Simulation summary

Compound & Symmetry & Theory & Elastic shear modulus [GPa] & Modulus of elasticity [GPa] & Poisson's ratio σ & Density ρ [g/cm³] & K [GPa] & Ranganathan–Ostoja-Starzewski anisotropy index \\
\hline
La$_{2}$GaBi$_{4}$ & P$\bar{4}$m2 & r2SCAN+rVV10 & 23.5 & 61.6 & 0.31 & 9.08 & 52.2 & 1.9 \\
FeGeSbO$_{6}$ & P4$_{2}$nm & r2SCAN+U & 118 & 301 & 0.27 & 6.10 & 219 & 1.2 \\
perovskite LiNiH$_{3}$ & - & DFT-r2SCAN & 64.7 & 159 & 0.23 & 3.43 & 97.6 & 0.31 \\
ordered W$_{0.5}$Mo$_{0.5}$ & P2$_{1}$/m & DFT-r2SCAN & 143 & 371 & 0.29 & 14.7 & 297 & 0.10 \\
KFeAlH$_{6}$ & P312 & DFT-r2SCAN & 25.1 & 64.2 & 0.28 & 2.28 & 45.3 & 2.7 \\
Sc$_{4}$InSiN$_{2}$ & P$\bar{6}$m2 & DFT-r2SCAN & 83.4 & 203 & 0.22 & 4.53 & 120 & 0.01 \\
Sr$_{3}$CaBi$_{2}$O$_{9}$ & P$\bar{1}$ & DFT-r2SCAN & 52.7 & 137 & 0.30 & 6.44 & 111 & 0.27 \\
V$_{2}$RuB$_{2}$ & Cmmm & DFT-r2SCAN & 211 & 511 & 0.21 & 7.52 & 292 & 0.11 \\